Relaxed structures from a DFT study of an adatom of Al on free-standing monolayer arsenene (buckled honeycomb)

They can include metastable forms and reference structures, such as a clean host or a free molecule. Learned potentials proposed many of the starting structures, and made any amorphous part.

A slab (AlAs72, charge +2, net moment 1 μB), relaxed in r2SCAN+rVV10:
73
Lattice="21.371 0 0 -10.6855 18.5078 0 0 0 17" pbc="T T F"
As -0.001 0.006 6.891
As -1.805 3.286 7.517
As 1.805 3.287 7.517
As -8.744 15.309 7.503
As 8.743 15.309 7.505
As -6.939 18.435 7.516
As 6.938 18.435 7.519
As 10.685 12.298 7.725
As 5.382 3.11 7.753
As 15.989 3.109 7.752
As 8.919 3.076 7.905
As 12.451 3.076 7.905
As -3.556 6.233 7.886
As 3.556 6.233 7.889
As 7.122 6.187 7.891
As 10.685 6.169 7.895
As 14.248 6.186 7.888
As 0 6.288 7.883
As 8.888 9.248 7.876
As 12.482 9.248 7.874
As -7.066 12.317 7.872
As 7.065 12.317 7.877
As -5.24 15.372 7.883
As 5.24 15.371 7.887
As -3.51 18.477 7.903
As 3.51 18.476 7.905
As -5.314 9.272 7.985
As 5.314 9.272 7.99
As 0 18.48 8.019
As -1.771 9.295 8.079
As 1.771 9.295 8.081
As -3.523 12.333 8.079
As 3.523 12.333 8.083
As -1.752 15.402 8.096
As 1.752 15.402 8.098
As 0.001 12.344 8.163
As 1.713 0.992 8.393
As 19.657 0.992 8.394
As 10.685 16.531 8.384
As 0 4.079 9.005
As -7.159 16.472 8.999
As 7.158 16.472 9.003
As 5.289 1.04 9.108
As 16.081 1.04 9.109
As 3.542 4.07 9.103
As 17.828 4.07 9.102
As 8.938 13.408 9.083
As 12.434 13.407 9.081
As 7.101 4.107 9.233
As 14.269 4.107 9.231
As 10.686 10.31 9.204
As 8.884 1.055 9.331
As 12.486 1.055 9.331
As 10.685 4.124 9.289
As -1.789 7.168 9.346
As 1.788 7.168 9.347
As 5.353 7.176 9.308
As 8.908 7.202 9.272
As 12.463 7.203 9.27
As 16.018 7.176 9.305
As 7.153 10.291 9.298
As 14.218 10.291 9.294
As -5.379 13.379 9.34
As 5.378 13.379 9.345
As -3.585 10.273 9.447
As -3.591 16.476 9.359
As 3.59 16.477 9.361
As -0.001 10.267 9.511
As 3.584 10.272 9.451
As -1.797 13.376 9.517
As 1.796 13.376 9.519
As -0.001 16.478 9.474
Al -10.685 18.505 10.109

A slab (AlAs72, charge +2, net moment 1 μB), relaxed in r2SCAN+rVV10:
73
Lattice="21.371 0 0 -10.6855 18.5078 0 0 0 17" pbc="T T F"
As 0.16 0.101 6.999
As 17.649 0.102 6.988
As 8.906 15.233 6.983
As 1.795 3.181 7.649
As 16.015 3.181 7.638
As -1.781 3.317 7.611
As 7.049 12.28 7.643
As 10.758 12.283 7.646
As -8.705 15.31 7.6
As 5.141 15.308 7.588
As -7.038 18.48 7.64
As 3.472 18.479 7.627
As 5.357 3.099 7.775
As 8.903 3.075 7.826
As 12.45 3.099 7.763
As 7.11 6.182 7.837
As 10.696 6.182 7.832
As 8.903 9.24 7.779
As 3.539 6.213 7.917
As 14.268 6.214 7.906
As 5.297 9.256 7.917
As 12.51 9.257 7.911
As -3.541 18.472 7.903
As -0.026 18.472 7.897
As -3.546 6.253 7.991
As -0.016 6.255 7.995
As -7.047 12.316 7.992
As 3.481 12.314 7.988
As -5.281 15.371 7.987
As 1.717 15.369 7.978
As -5.307 9.279 8.122
As 1.744 9.279 8.129
As -1.782 15.382 8.119
As -1.781 9.285 8.22
As -3.538 12.328 8.221
As -0.028 12.327 8.221
As 7.201 16.497 8.234
As 10.604 16.497 8.245
As 19.588 0.939 8.26
As 1.683 0.973 8.77
As 16.122 0.972 8.757
As 8.902 13.487 8.763
As 12.513 1.044 9.139
As 17.79 4.049 9.134
As 0.016 4.05 9.138
As 14.258 4.067 9.146
As 5.406 13.394 9.125
As 12.4 13.393 9.133
As -7.174 16.503 9.127
As 3.611 16.502 9.115
As 5.294 1.044 9.151
As 3.549 4.066 9.159
As 7.118 4.111 9.192
As 10.693 4.11 9.186
As 8.905 7.209 9.197
As 7.158 10.322 9.159
As 10.65 10.322 9.158
As 8.904 1.058 9.26
As 5.366 7.186 9.278
As 12.442 7.186 9.269
As 1.805 7.159 9.409
As 16.001 7.158 9.4
As 3.611 10.288 9.407
As 14.197 10.284 9.403
As -3.586 16.499 9.397
As 0.025 16.499 9.391
As -1.783 7.15 9.48
As -5.388 13.397 9.478
As 1.824 13.399 9.473
As -3.586 10.272 9.6
As 0.02 10.273 9.604
As -1.782 13.398 9.602
Al 8.895 17.464 10.017

A slab (AlAs72, net moment 1 μB), relaxed in r2SCAN+rVV10:
73
Lattice="21.371 0 0 -10.6855 18.5078 0 0 0 17" pbc="T T F"
As -1.76 3.127 6.936
As 1.761 3.125 6.946
As 5.339 3.079 6.92
As 8.905 3.084 6.879
As 12.463 3.084 6.872
As 16.031 3.079 6.906
As 7.12 6.177 6.926
As 10.683 6.182 6.901
As 14.248 6.177 6.912
As -5.342 9.257 6.95
As 12.464 9.267 6.949
As -3.567 12.329 6.936
As 0.001 12.321 6.931
As 3.568 12.328 6.946
As -1.785 15.411 6.888
As 1.785 15.41 6.89
As -7.024 18.448 6.906
As 7.024 18.446 6.901
As -3.562 18.504 6.898
As -0.001 18.503 6.853
As 3.561 18.503 6.894
As -3.553 6.175 6.955
As 0.001 6.191 6.997
As 3.553 6.174 6.97
As -1.778 9.241 6.971
As 1.78 9.241 6.979
As 5.341 9.256 6.966
As 8.904 9.266 6.957
As -7.124 12.341 6.975
As 7.122 12.341 6.985
As 10.684 12.356 6.999
As -8.859 15.411 6.999
As -5.343 15.419 6.95
As 5.343 15.417 6.955
As 8.86 15.412 7.004
As 10.687 18.473 6.96
As 8.934 1.023 8.244
As 12.438 1.025 8.24
As 19.568 1.044 8.248
As 10.686 4.107 8.249
As -0.001 16.455 8.237
As 1.801 1.043 8.256
As 5.373 1.022 8.291
As 15.997 1.024 8.282
As 3.572 4.103 8.314
As 7.135 4.104 8.272
As 14.236 4.105 8.259
As 17.796 4.104 8.3
As 5.353 7.192 8.324
As 8.911 7.19 8.296
As 12.462 7.19 8.288
As 16.017 7.193 8.307
As -3.567 10.289 8.323
As -0.002 10.285 8.334
As 3.565 10.289 8.336
As 7.119 10.274 8.343
As 10.687 10.277 8.338
As 14.253 10.273 8.33
As -5.324 13.355 8.33
As -1.779 13.372 8.284
As 1.776 13.373 8.289
As 5.324 13.357 8.339
As -7.084 16.456 8.349
As -3.536 16.454 8.278
As 3.535 16.456 8.279
As -0.003 4.099 8.364
As -1.792 7.199 8.355
As 1.788 7.199 8.364
As 8.891 13.362 8.374
As 12.483 13.361 8.369
As 10.686 16.435 8.361
As 7.084 16.459 8.351
Al -0.011 0.372 10.147

A slab (AlAs72, net moment 1 μB), relaxed in r2SCAN+rVV10:
73
Lattice="21.371 0 0 -10.6855 18.5078 0 0 0 17" pbc="T T F"
As 0.046 0.03 6.799
As 17.764 0.029 6.8
As 8.904 15.375 6.798
As -1.781 3.211 6.938
As -8.801 15.365 6.924
As 5.238 15.365 6.923
As 7.131 0.003 7.043
As 10.679 0.003 7.043
As 1.786 3.113 7.002
As 5.348 3.092 7.049
As 16.024 3.112 7.003
As -3.566 6.181 7.043
As 0.004 6.181 7.042
As -5.345 9.254 7.04
As -1.781 9.255 7.04
As 1.783 9.254 7.039
As 8.905 9.25 7.049
As -7.119 12.332 7.028
As -3.563 12.34 7.03
As 0 12.34 7.029
As 3.557 12.332 7.027
As 7.107 12.325 6.994
As 10.702 12.325 6.994
As -5.334 15.425 7.022
As -1.781 15.428 7.024
As 1.772 15.426 7.022
As -7.102 18.506 6.993
As 3.54 18.506 6.994
As 8.905 3.093 7.063
As 12.462 3.092 7.05
As 3.564 6.18 7.057
As 7.127 6.171 7.067
As 10.683 6.171 7.067
As 14.246 6.18 7.058
As 5.337 9.251 7.052
As 12.472 9.251 7.053
As 19.591 0.973 8.142
As 7.171 16.481 8.141
As 10.638 16.482 8.14
As 1.749 1.011 8.3
As 16.061 1.01 8.302
As 8.904 13.408 8.297
As 5.335 1.024 8.402
As 8.904 1.026 8.423
As 12.474 1.023 8.403
As -0.007 4.112 8.379
As 3.554 4.111 8.41
As 7.122 4.114 8.434
As 10.687 4.114 8.435
As 14.256 4.111 8.412
As 17.817 4.112 8.38
As -1.781 7.2 8.413
As 1.785 7.216 8.423
As 5.34 7.203 8.433
As 8.905 7.204 8.436
As 12.469 7.203 8.434
As 16.024 7.215 8.424
As -3.563 10.288 8.405
As 0.001 10.288 8.405
As 3.552 10.277 8.416
As 7.123 10.297 8.405
As 10.686 10.297 8.406
As 14.257 10.277 8.416
As -5.345 13.373 8.396
As -1.781 13.372 8.395
As 1.783 13.373 8.395
As 5.341 13.379 8.364
As 12.468 13.379 8.365
As -7.13 16.448 8.362
As 3.568 16.448 8.362
As -3.548 16.45 8.404
As -0.014 16.45 8.404
Al 8.906 17.491 10.202

A slab (AlAs72, net moment 1 μB), relaxed in r2SCAN+rVV10:
73
Lattice="21.371 0 0 -10.6855 18.5078 0 0 0 17" pbc="T T F"
As -7.015 18.494 6.945
As 7.19 0.004 7.033
As 21.35 0.02 7.027
As -8.847 15.345 6.971
As -5.277 15.382 6.982
As 5.321 3.109 7.121
As 14.275 12.285 7.056
As 10.658 12.351 7.143
As 8.931 3.098 7.177
As 7.105 6.193 7.218
As 12.47 9.23 7.194
As 8.878 9.265 7.226
As -3.501 12.284 7.169
As -1.704 15.396 7.158
As 10.749 0.007 7.264
As 10.695 6.168 7.258
As 16.054 9.2 7.283
As 5.324 9.268 7.343
As 0.049 12.309 7.35
As 12.515 3.09 7.447
As 1.649 3.211 7.379
As 3.52 6.182 7.367
As -1.748 9.186 7.445
As 1.773 9.23 7.444
As 3.579 12.356 7.441
As 7.095 12.373 7.373
As 1.855 15.427 7.432
As 8.731 15.478 7.388
As 14.269 6.129 7.455
As 14.277 0.023 7.624
As 17.806 6.134 7.638
As -0.058 6.094 7.665
As 5.377 15.509 7.657
As 16.062 3.068 7.881
As 17.871 0.139 8.218
As 19.5 2.958 8.226
As 1.869 0.95 8.341
As -7.07 16.429 8.309
As 5.39 0.988 8.392
As -5.335 13.369 8.415
As 12.525 13.353 8.418
As 10.789 16.433 8.355
As -3.558 16.451 8.4
As 8.881 1.018 8.511
As 7.109 4.093 8.519
As 10.695 10.307 8.536
As 14.245 10.312 8.533
As 3.606 4.061 8.633
As 8.894 7.204 8.592
As -1.799 13.38 8.587
As 8.97 13.361 8.647
As -0.036 16.459 8.639
As 10.625 4.129 8.652
As 5.368 7.184 8.672
As 12.423 7.242 8.661
As -3.583 10.312 8.655
As 7.148 10.27 8.677
As 12.372 1.032 8.807
As 15.979 7.278 8.821
As 0.001 10.301 8.79
As 3.581 10.271 8.777
As 1.766 13.36 8.784
As 1.818 7.193 8.853
As 5.362 13.339 8.852
As 14.14 4.174 8.965
As -1.808 7.247 8.976
As 3.503 16.453 8.962
As 0.138 4.109 9.143
As 7.186 16.335 9.141
As 15.826 1.021 9.272
As 17.714 4.289 9.282
Al 21.06 0.2 9.514
As 18.976 1.374 10.055

A slab (AlAs72, charge +1), relaxed in r2SCAN+rVV10:
73
Lattice="21.371 0 0 -10.6855 18.5078 0 0 0 17" pbc="T T F"
As -10.674 18.502 6.712
As -8.742 15.255 7.299
As -6.894 18.453 7.296
As 5.372 3.109 7.58
As 1.652 3.322 7.563
As 10.682 12.305 7.581
As -5.222 15.355 7.639
As 8.636 15.419 7.564
As -7.057 12.265 7.717
As -3.463 18.489 7.714
As 8.947 3.085 7.848
As 3.527 6.228 7.823
As 7.121 6.194 7.781
As 8.884 9.247 7.781
As 7.056 12.341 7.822
As 10.707 6.159 7.922
As 12.49 9.22 7.85
As 5.311 9.273 7.888
As -3.501 12.291 7.936
As -1.709 15.396 7.933
As 10.735 0 8.016
As -5.316 9.213 8.02
As 1.755 9.266 8.025
As 3.54 12.357 8.023
As 12.5 3.087 8.145
As 14.264 6.142 8.147
As -0.067 6.169 8.116
As -1.769 9.221 8.121
As 0.022 12.327 8.065
As 1.817 15.432 8.116
As 5.312 15.484 8.113
As 14.247 0.026 8.243
As 1.77 0.958 8.201
As 17.788 6.161 8.246
As 10.741 16.498 8.205
As 16.03 3.085 8.433
As 17.831 0.136 8.527
As 19.484 3.001 8.528
As -7.136 16.461 8.753
As 5.326 1.017 8.908
As 12.469 13.391 8.911
As 3.559 4.04 8.988
As 8.967 13.407 8.988
As 7.066 4.099 9.094
As 10.671 10.342 9.095
As -5.367 13.39 9.133
As -3.592 16.464 9.131
Al 21.031 0.2 9.152
As 8.853 1.038 9.234
As 5.351 7.176 9.202
As 8.875 7.217 9.198
As 7.148 10.288 9.201
As 14.215 10.325 9.238
As 10.611 4.138 9.346
As 12.408 7.252 9.348
As 0.162 4.069 9.426
As 1.826 7.178 9.354
As -3.582 10.306 9.407
As 3.588 10.27 9.353
As 5.383 13.341 9.351
As -1.799 13.379 9.363
As 7.242 16.335 9.427
As -0.029 16.459 9.402
As 12.393 1.035 9.521
As 15.987 7.26 9.525
As 0.017 10.284 9.46
As 1.789 13.354 9.457
As 14.158 4.165 9.635
As -1.775 7.213 9.568
As 3.553 16.441 9.564
As 15.896 1.007 9.792
As 17.763 4.241 9.793
As 19.228 1.239 10.288

A slab (AlAs72, charge +1), relaxed in r2SCAN+rVV10:
73
Lattice="21.371 0 0 -10.6855 18.5078 0 0 0 17" pbc="T T F"
As 0 0.002 6.815
As 5.351 3.092 7.02
As 16.019 3.092 7.019
As -1.777 3.165 6.975
As 1.777 3.165 6.975
As 10.685 6.171 7.039
As 10.685 12.329 7.019
As -8.835 15.387 6.97
As 8.834 15.388 6.971
As -7.057 18.466 6.969
As 7.056 18.466 6.969
As 8.908 3.078 7.051
As 12.462 3.078 7.051
As -3.554 6.2 7.089
As 0 6.219 7.122
As 3.554 6.2 7.09
As 7.117 6.179 7.054
As 14.252 6.179 7.054
As -5.325 9.264 7.12
As 5.325 9.265 7.122
As 8.894 9.256 7.054
As 12.476 9.256 7.053
As -7.094 12.331 7.084
As 7.093 12.33 7.086
As -5.302 15.4 7.112
As 5.301 15.399 7.114
As -3.54 18.488 7.082
As -0.001 18.489 7.114
As 3.539 18.488 7.082
As -1.774 9.273 7.185
As 1.773 9.273 7.186
As -3.543 12.336 7.18
As 0 12.338 7.221
As 3.542 12.335 7.182
As -1.769 15.408 7.177
As 1.768 15.408 7.178
As 1.78 1.028 8.202
As 19.59 1.027 8.203
As 10.685 16.454 8.2
As 5.337 1.037 8.396
As 16.034 1.037 8.397
As -0.001 4.111 8.409
As 3.566 4.104 8.402
As 7.122 4.112 8.413
As 10.685 4.12 8.42
As 14.248 4.112 8.412
As 17.804 4.104 8.401
As 8.91 7.195 8.422
As 12.46 7.195 8.421
As 10.685 10.285 8.413
As 8.914 13.369 8.398
As 12.456 13.369 8.397
As -7.126 16.454 8.402
As 7.125 16.454 8.403
As 8.902 1.044 8.458
As 12.467 1.044 8.458
As -1.793 7.191 8.517
As 1.792 7.191 8.517
As 5.356 7.189 8.465
As 16.015 7.189 8.464
As -3.576 10.277 8.546
As 3.575 10.276 8.548
As 7.138 10.277 8.463
As 14.233 10.277 8.462
As -5.355 13.363 8.51
As 5.354 13.362 8.512
As -3.564 16.466 8.507
As -0.001 16.468 8.54
As 3.563 16.466 8.508
As -0.001 10.277 8.586
As -1.787 13.372 8.581
As 1.786 13.372 8.582
Al 0 -0.001 10.185

A slab (AlAs72, charge +1), relaxed in r2SCAN+rVV10:
73
Lattice="21.371 0 0 -10.6855 18.5078 0 0 0 17" pbc="T T F"
As 0.077 0.043 6.734
As 17.732 0.043 6.734
As 8.904 15.334 6.737
As -1.781 3.2 7.029
As -8.805 15.366 7.032
As 5.243 15.366 7.032
As 1.794 3.128 7.076
As 16.015 3.128 7.076
As 7.092 12.305 7.077
As 10.717 12.304 7.078
As -7.078 18.497 7.078
As 3.516 18.497 7.077
As 5.353 3.09 7.161
As 8.904 3.08 7.195
As 12.456 3.09 7.161
As -3.559 6.212 7.225
As -0.003 6.212 7.225
As 3.556 6.186 7.211
As 7.12 6.171 7.194
As 10.688 6.171 7.194
As 14.252 6.186 7.211
As 5.325 9.249 7.211
As 8.905 9.242 7.161
As 12.484 9.249 7.212
As -7.085 12.32 7.226
As 3.523 12.32 7.225
As -5.307 15.399 7.227
As 1.745 15.399 7.226
As -3.55 18.494 7.213
As -0.013 18.494 7.213
As -5.328 9.262 7.289
As -1.781 9.269 7.324
As 1.766 9.262 7.289
As -3.549 12.331 7.325
As -0.013 12.331 7.325
As -1.781 15.406 7.29
As 19.59 0.966 8.068
As 7.178 16.482 8.072
As 10.631 16.482 8.072
As 1.724 0.995 8.325
As 16.084 0.996 8.325
As 8.904 13.43 8.327
As 5.319 1.031 8.529
As 12.49 1.031 8.529
As 0.004 4.085 8.489
As 3.552 4.091 8.527
As 14.257 4.091 8.527
As 17.805 4.085 8.489
As 7.137 10.3 8.528
As 10.672 10.3 8.528
As 5.368 13.377 8.49
As 12.44 13.377 8.491
As -7.145 16.469 8.491
As 3.583 16.469 8.491
As 8.904 1.037 8.587
As 7.119 4.11 8.561
As 10.69 4.11 8.561
As -1.781 7.179 8.646
As 1.789 7.182 8.625
As 5.35 7.192 8.585
As 8.904 7.202 8.56
As 12.458 7.192 8.586
As 16.019 7.182 8.626
As 3.579 10.282 8.625
As 14.23 10.282 8.626
As -5.359 13.375 8.648
As 1.797 13.376 8.647
As -3.571 16.465 8.627
As 0.009 16.465 8.627
As -3.57 10.277 8.702
As 0.008 10.277 8.702
As -1.781 13.375 8.702
Al 8.906 17.489 10.266

A slab (AlAs72, charge +1), relaxed in HSE06:
73
Lattice="21.3954 0 0 -10.6977 18.5289 0 0 0 17" pbc="T T F"
As 0 -0.001 6.774
As 5.358 3.093 7.021
As 16.037 3.094 7.024
As -1.783 3.169 6.966
As 1.782 3.169 6.965
As 10.698 6.177 7.039
As 10.698 12.343 7.031
As -8.844 15.401 6.977
As 8.844 15.401 6.974
As -7.062 18.486 6.971
As 7.062 18.487 6.97
As 8.919 3.078 7.056
As 12.477 3.078 7.057
As -3.559 6.208 7.095
As -0.001 6.229 7.119
As 3.558 6.207 7.09
As 7.126 6.185 7.053
As 14.27 6.186 7.058
As -5.331 9.277 7.136
As 5.331 9.277 7.129
As 8.905 9.268 7.058
As 12.491 9.268 7.062
As -7.101 12.345 7.105
As 7.102 12.346 7.099
As -5.304 15.415 7.132
As 5.304 15.416 7.127
As -3.543 18.506 7.099
As 0 18.507 7.134
As 3.543 18.507 7.098
As -1.776 9.286 7.202
As 1.775 9.286 7.199
As -3.546 12.351 7.209
As -0.001 12.354 7.248
As 3.545 12.351 7.202
As -1.77 15.424 7.207
As 1.769 15.425 7.205
As 1.767 1.022 8.172
As 19.628 1.022 8.172
As 10.697 16.49 8.178
As 5.339 1.04 8.399
As 16.056 1.039 8.399
As 0 4.112 8.391
As 3.569 4.106 8.393
As 7.13 4.118 8.408
As 10.697 4.125 8.416
As 14.265 4.117 8.412
As 17.827 4.106 8.397
As 8.92 7.202 8.415
As 12.474 7.202 8.419
As 10.697 10.295 8.416
As 8.926 13.386 8.404
As 12.468 13.386 8.407
As -7.137 16.475 8.402
As 7.137 16.474 8.399
As 8.912 1.048 8.467
As 12.483 1.048 8.467
As -1.793 7.195 8.518
As 1.794 7.195 8.514
As 5.362 7.195 8.46
As 16.033 7.194 8.467
As 7.148 10.287 8.465
As 14.247 10.287 8.472
As -5.364 13.378 8.529
As 5.363 13.378 8.522
As -3.57 16.487 8.526
As 3.57 16.486 8.522
As -3.58 10.285 8.563
As 0.001 10.285 8.6
As 3.581 10.285 8.556
As -1.789 13.386 8.606
As 1.79 13.386 8.602
As 0 16.489 8.562
Al 0 0.006 10.226

A slab (AlAs72, net moment 1 μB), relaxed in HSE06:
73
Lattice="21.3954 0 0 -10.6977 18.5289 0 0 0 17" pbc="T T F"
As -5.305 15.404 6.94
As -7.045 18.521 6.931
As 7.181 0.011 6.971
As 14.269 12.312 7.038
As 12.503 15.38 7.001
As 21.365 0.018 7.075
As 5.308 3.121 7.101
As 8.925 3.111 7.117
As -3.519 12.301 7.122
As -1.716 15.414 7.092
As 10.752 0.01 7.188
As 7.096 6.21 7.201
As 10.691 6.188 7.214
As 16.059 9.22 7.242
As 8.874 9.288 7.228
As 12.467 9.254 7.172
As 10.654 12.377 7.168
As 0.043 12.322 7.311
As 12.519 3.1 7.375
As 1.642 3.202 7.401
As 14.274 6.146 7.4
As 3.512 6.192 7.371
As -1.756 9.197 7.413
As 1.768 9.239 7.44
As 5.321 9.285 7.352
As 3.58 12.37 7.436
As 7.098 12.394 7.398
As 1.855 15.444 7.383
As 8.75 15.504 7.439
As 14.287 0.024 7.569
As 17.818 6.147 7.602
As -0.064 6.094 7.664
As 5.385 15.526 7.654
As 16.075 3.075 7.831
As 17.888 0.144 8.221
As 19.508 2.959 8.229
As -7.077 16.456 8.292
As -3.568 16.475 8.332
As 1.875 0.943 8.36
As 5.395 0.99 8.351
As 8.884 1.021 8.435
As -5.346 13.392 8.372
As 12.535 13.373 8.427
As 10.801 16.465 8.412
As 7.114 4.097 8.479
As 10.701 10.317 8.535
As 14.253 10.329 8.499
As -1.812 13.404 8.526
As 3.606 4.068 8.631
As 10.63 4.133 8.583
As 8.897 7.211 8.567
As 12.428 7.249 8.613
As -3.598 10.329 8.607
As -0.047 16.485 8.563
As 12.372 1.039 8.728
As 5.366 7.192 8.667
As 7.146 10.283 8.687
As 1.751 13.386 8.746
As 8.969 13.377 8.682
As 15.982 7.291 8.77
As -0.016 10.32 8.759
As 3.571 10.288 8.773
As 14.143 4.181 8.895
As 1.806 7.203 8.85
As -1.827 7.259 8.945
As 5.35 13.361 8.856
As 3.49 16.483 8.917
As 0.121 4.112 9.148
As 15.822 1.033 9.222
As 17.709 4.301 9.243
As 7.172 16.367 9.156
Al 21.054 0.26 9.557
As 18.937 1.404 10.069

A slab (AlAs72, net moment 1 μB), relaxed in HSE06:
73
Lattice="21.3954 0 0 -10.6977 18.5289 0 0 0 17" pbc="T T F"
As 7.221 0.014 6.791
As -6.981 18.451 6.8
As -5.333 15.359 6.871
As -1.715 15.396 6.938
As 10.777 0.024 7.034
As 5.281 3.137 7.004
As 8.932 3.135 7.004
As -3.539 12.281 7.098
As 14.236 12.33 7.141
As 7.1 6.235 7.162
As 10.701 6.219 7.227
As 0.043 12.309 7.215
As 12.394 15.417 7.201
As 12.534 3.126 7.34
As 3.514 6.2 7.316
As 16.041 9.236 7.33
As 5.339 9.311 7.35
As 8.888 9.314 7.304
As 12.459 9.278 7.284
As 10.656 12.396 7.349
As 1.869 15.439 7.253
As -10.629 18.508 7.281
As -1.789 9.202 7.407
As 1.781 9.252 7.387
As 3.599 12.364 7.384
As 14.294 0.041 7.5
As 1.606 3.169 7.51
As 14.28 6.168 7.49
As -0.074 6.277 7.482
As 7.134 12.42 7.492
As 17.798 6.124 7.744
As 5.408 15.508 7.663
As 8.826 15.546 7.687
As 16.088 3.105 7.956
As 5.448 0.97 8.191
As -3.552 16.486 8.173
As 17.83 0.064 8.321
As 2.113 0.906 8.334
As 8.901 1.014 8.277
As -7.028 16.468 8.27
As 19.396 2.999 8.441
As 7.108 4.083 8.38
As -5.314 13.41 8.381
As -1.796 13.422 8.426
As -0.048 16.491 8.398
As 10.61 4.121 8.527
As 12.354 1.026 8.632
As 3.629 4.091 8.6
As 5.357 7.195 8.629
As 8.882 7.197 8.581
As 14.25 10.35 8.605
As -3.59 10.363 8.644
As 1.744 13.397 8.64
As 12.549 13.388 8.591
As 12.41 7.246 8.688
As -0.01 10.329 8.698
As 3.563 10.305 8.745
As 7.134 10.286 8.744
As 10.692 10.307 8.668
As 1.78 7.2 8.772
As 3.459 16.485 8.828
As 10.835 16.521 8.759
As 14.098 4.177 8.947
As -1.758 7.265 8.944
As 15.973 7.322 8.878
As 5.307 13.356 8.871
As 8.964 13.374 8.866
As 15.749 0.999 9.24
As 7.087 16.323 9.288
Al -0.363 1.086 9.395
As 0.218 3.481 9.534
As 17.629 4.36 9.468
As 18.799 1.279 10.209

A slab (AlAs72, charge -1), relaxed in r2SCAN+rVV10:
73
Lattice="21.371 0 0 -10.6855 18.5078 0 0 0 17" pbc="T T F"
As 7.174 0.023 6.733
As -5.37 15.385 6.798
As -1.719 15.374 6.78
As 10.764 0.025 6.879
As 8.902 3.136 6.914
As -3.551 12.27 6.93
As 0.052 12.253 7.048
As 14.205 12.327 7.049
As -7.04 18.479 6.96
As 5.247 3.112 7.06
As 7.078 6.224 7.123
As 10.68 6.217 7.118
As 1.883 15.408 7.103
As 12.525 3.124 7.187
As -0.055 6.252 7.216
As -1.8 9.133 7.25
As 16.032 9.229 7.166
As 8.877 9.305 7.241
As 12.432 9.275 7.173
As 3.51 6.145 7.299
As 14.271 6.166 7.336
As 1.803 9.172 7.278
As 5.328 9.291 7.283
As 3.62 12.346 7.272
As 10.641 12.393 7.331
As 12.364 15.428 7.277
As 14.302 0.031 7.373
As 7.136 12.405 7.45
As 17.794 6.083 7.58
As 5.441 15.515 7.605
As -10.591 18.498 7.601
As 1.592 3.134 7.712
As 16.092 3.086 7.843
As 8.849 15.533 7.754
As -3.531 16.448 8.07
As 5.482 0.957 8.248
As 8.912 1.004 8.166
As -0.042 16.464 8.234
As 17.848 0.081 8.338
As -5.29 13.392 8.255
As -1.785 13.384 8.25
As -6.997 16.433 8.322
As 7.121 4.081 8.354
As 10.615 4.109 8.406
As 12.348 1.022 8.475
As 19.429 3.041 8.485
As 8.884 7.184 8.51
As -0.018 10.27 8.532
As 14.256 10.319 8.476
As -3.593 10.367 8.485
As 1.731 13.364 8.487
As 5.34 7.193 8.59
As 12.411 7.232 8.559
As 10.691 10.276 8.606
As 12.556 13.342 8.573
As 2.143 0.897 8.654
As 3.649 4.108 8.686
As 1.703 7.13 8.654
As -1.702 7.192 8.743
As 15.981 7.31 8.708
As 3.554 10.307 8.653
As 7.114 10.26 8.686
As 3.442 16.464 8.707
As 14.091 4.173 8.793
As 5.289 13.349 8.792
As 8.943 13.327 8.871
As 10.834 16.43 8.937
As 15.713 1 9.15
As 7.062 16.321 9.3
As 17.575 4.391 9.369
Al -0.386 1.203 9.656
As 0.193 3.592 9.687
As 18.68 1.34 10.267

A slab (AlAs72, charge -1, net moment 2 μB), relaxed in r2SCAN+rVV10:
73
Lattice="21.371 0 0 -10.6855 18.5078 0 0 0 17" pbc="T T F"
As 10.686 0.012 6.909
As 8.9 3.088 6.935
As 12.472 3.088 6.94
As 7.119 6.173 6.937
As 10.686 6.176 6.923
As 14.253 6.174 6.948
As -1.784 9.239 6.899
As 1.782 9.24 6.891
As 5.348 9.256 6.906
As 8.905 9.264 6.937
As 12.468 9.264 6.943
As 16.023 9.255 6.92
As 0 12.344 6.868
As -3.579 12.35 6.897
As 3.578 12.353 6.889
As -1.796 15.439 6.894
As 1.796 15.441 6.893
As 7.105 0.007 6.963
As 14.267 0.008 6.969
As 5.321 3.079 6.993
As 16.05 3.079 7.005
As -1.766 3.18 7.017
As 1.763 3.18 7.01
As -3.555 6.158 6.979
As -0.002 6.16 6.984
As 3.554 6.159 6.966
As -7.133 12.358 6.969
As 7.134 12.359 6.961
As 10.686 12.366 6.994
As -8.822 15.4 7.008
As -5.356 15.435 6.978
As 5.356 15.438 6.977
As 8.82 15.4 7.006
As -7.058 18.456 7.008
As 7.055 18.456 7.012
As -0.001 0.008 7.066
As 0.001 10.291 8.241
As -1.778 13.371 8.242
As 1.78 13.371 8.239
As 8.929 1.026 8.3
As 12.44 1.026 8.304
As 7.13 4.122 8.314
As 10.684 4.118 8.294
As 14.239 4.121 8.323
As -1.786 7.233 8.325
As 1.789 7.234 8.317
As 5.348 7.231 8.302
As 8.904 7.203 8.295
As 12.464 7.203 8.301
As 16.022 7.23 8.316
As -3.555 10.292 8.262
As 3.556 10.292 8.25
As 7.102 10.271 8.299
As 10.684 10.28 8.317
As 14.266 10.271 8.31
As -5.321 13.352 8.318
As 5.321 13.351 8.311
As -3.534 16.449 8.314
As 3.535 16.448 8.316
As 0 16.452 8.255
As 1.795 1.043 8.384
As 5.362 1.025 8.368
As 16.009 1.023 8.377
As 19.576 1.042 8.388
As 0.001 4.145 8.416
As 3.564 4.141 8.371
As 17.808 4.139 8.383
As 8.886 13.359 8.367
As 12.482 13.36 8.371
As -7.102 16.445 8.409
As 7.102 16.443 8.411
As 10.685 16.44 8.381
Al 0.004 0.004 10.132
